According to GW (G0W0@r2SCAN), NaLiAg2HfS4 [P-42m] (+2% biaxial strain in the (001) plane, other dimensions held) has a computed direct gap E_g,dir of 3.811 eV.